DFT results

OH occupying one S site in an unsupported 1T-phase SnS2 monolayer
functional: rev-vdW-DF2
remark: a shallow level, mostly set by the cell's size; depends on the cell's size; such values missed their lab check
transition level above valence band (+1/0): 1.10 eV
transition level below conduction band (+1/0): 0.38 eV
transition level relative to the vacuum level (+1/0): -5.84 eV

a vacancy of Se in free-standing monolayer 1T-SnSe2
functional: rev-vdW-DF2
remark: a carrier spreads over the cell; such values missed their lab check
transition level above valence band (+2/+1): -0.17 eV
transition level below conduction band (+2/+1): 0.89 eV
transition level relative to the vacuum level (+2/+1): -6.35 eV
transition level above valence band (+1/0): 0.38 eV
transition level below conduction band (+1/0): 0.34 eV
transition level relative to the vacuum level (+1/0): -5.80 eV